Crystal & Space group & Case & Method & Remark & Result \\
\hline
Mo$_2$Se$_3$Te & P3m1, #156 & (0001) in-plane biaxial strain of +1.6% & PET-MAD-S 1.6+D3(BJ) (machine-learned potential) & - & strain energy E$_s$ 5.898 meV atom⁻¹; direction-averaged in-plane stress σ$_{ip}$ (positive for tension) 2.721 GPa \\
wurtzite manganese mononitride & - & (0001) in-plane biaxial strain of +2% & CHGNet 0.3.0 (machine-learned potential) & - & strain energy E$_s$ 0.281 meV atom⁻¹; direction-averaged in-plane stress σ$_{ip}$ (positive for tension) -0.363 GPa \\
Al$_2$GaN$_3$ & P3m1, #156 & applied [11$\bar{2}$0]–[1$\bar{1}$00] shear of +4.5% & DFT-PBEsol & - & strain energy E$_s$ 9.168 meV atom⁻¹; τ 6.053 GPa \\
Ag$_3$AuI$_4$In$_4$N$_4$ & C2, #5 & +2.4% [010] uniaxial strain & DFT-PBEsol & - & strain energy E$_s$ 2.004 meV atom⁻¹; longitudinal stress in uniaxial tension (+) or compression (−) 1.109 GPa \\
CdHgSTe & P3m1 & +1.6% biaxial strain in the (0001) plane & DFT-PBE & - & strain energy E$_s$ 3.349 meV atom⁻¹; direction-averaged in-plane stress σ$_{ip}$ (positive for tension) 1.034 GPa \\
GeO$_6$Si$_2$ & C2, #5 & under biaxial strain of +1% in the (001) plane, other dimensions fixed & DFT-PBE & - & strain energy E$_s$ 0.432 meV atom⁻¹; direction-averaged in-plane stress σ$_{ip}$ (positive for tension) 0.845 GPa \\
cubic double perovskite strontium nickel tungstate & - & (111) in-plane biaxial strain of -2.4% & MACE-MPA-0 (machine-learned potential) & - & strain energy E$_s$ 14.02 meV atom⁻¹; direction-averaged in-plane stress σ$_{ip}$ (positive for tension) -7.573 GPa \\
hafnium silicon selenide & P4/nmm, #129 & (001) in-plane biaxial strain of +2% & DFT-PBE & doubtful & strain energy E$_s$ 9.671 meV atom⁻¹ \\
naquite (iron monosilicide) & - & (111) in-plane biaxial strain of -1% & DFT-PBEsol & - & strain energy E$_s$ 3.671 meV atom⁻¹; direction-averaged in-plane stress σ$_{ip}$ (positive for tension) -5.301 GPa \\
InGa5P6 & Cm & +3% biaxial strain in the (001) plane, other dimensions held & PET-OMat-S+D3(BJ) (machine-learned potential) & - & strain energy E$_s$ 20.00 meV atom⁻¹; direction-averaged in-plane stress σ$_{ip}$ (positive for tension) 4.736 GPa \\
HfZrTi2S8 & Pm & -3.6% biaxial strain in the (001) plane, other dimensions held & DFT-PBEsol & - & strain energy E$_s$ 31.56 meV atom⁻¹; direction-averaged in-plane stress σ$_{ip}$ (positive for tension) -8.352 GPa \\
MoS$_3$SeW & P3m1, #156 & under biaxial strain of +3% in the (0001) plane, other dimensions fixed & MACE-MPA-0+D3(BJ) (machine-learned potential) & - & strain energy E$_s$ 28.81 meV atom⁻¹; direction-averaged in-plane stress σ$_{ip}$ (positive for tension) 7.700 GPa \\